rev-vdW-DF2 run on trigonal FeTe2 (space group P-3m1) (remark: not the ground state) finished: density = 7.545 g/cm³, mean distance to the nearest neighbour = 2.572 Å, lattice constant a = 3.714 Å, lattice constant c = 5.730 Å, mean distance from the Fe site to its 6 nearest neighbours = 2.572 Å [lab value: FeTe2 (Pnnm): density = 8.094 g/cm³ (300 K)]
PBEsol run on tetragonal YSc4AlN6 (space group P4mm) finished: density = 4.602 g/cm³, mean distance to the nearest neighbour = 2.146 Å, lattice constant a = 3.192 Å, lattice constant c = 13.45 Å, mean distance from the Al site to its 5 nearest neighbours = 2.186 Å
PBE run on L21 NbFe2Al, (001) in-plane biaxial strain of +1.5% finished: density = 7.310 g/cm³, mean distance to the nearest neighbour = 2.576 Å, shortest distance from Al to its first shell of neighbours = 2.576 Å, longest distance from Al to its first shell of neighbours = 2.576 Å, strain normal to the (001) plane = -0.915 %
PBEsol run on tetragonal PdIn2Sn2 (space group I4mm) finished: density = 8.391 g/cm³, mean distance to the nearest neighbour = 3.017 Å, lattice constant a = 3.272 Å, lattice constant c = 21.20 Å, mean distance from the Pd site to its 14 nearest neighbours = 3.144 Å
PBEsol run on hexagonal ordered Pd2Ge0.5Si0.5 (space group P-6m2) finished: density = 10.24 g/cm³, mean distance to the nearest neighbour = 2.535 Å, lattice constant a = 4.208 Å, lattice constant c = 5.568 Å, mean distance from the Pd site to its first shell of neighbours = 2.753 Å
PBEsol run on hexagonal CoCu (space group P-6m2) finished: density = 9.322 g/cm³, mean distance to the nearest neighbour = 2.458 Å, lattice constant a = 2.458 Å, lattice constant c = 4.171 Å, mean distance from the Co site to its 12 nearest neighbours = 2.490 Å
PBEsol run on orthorhombic AuAl (space group Pnma) finished: density = 10.93 g/cm³, mean distance to the nearest neighbour = 2.590 Å, lattice constant a = 6.173 Å, lattice constant b = 3.518 Å, lattice constant c = 6.267 Å, mean distance from the Al site to its 8 nearest neighbours = 2.717 Å [lab value: AuAl (distorted MnP (B31) type, P21/m): density = 11 g/cm³ (X-ray density, Guinier X-ray diffraction)]
r²SCAN run on B5N3As2 (space group Imm2) finished: density = 4.689 g/cm³, mean distance to the nearest neighbour = 1.648 Å, lattice constant a = 2.926 Å, lattice constant b = 14.78 Å, lattice constant c = 4.028 Å, mean distance from the N site to its 4 nearest neighbours = 1.665 Å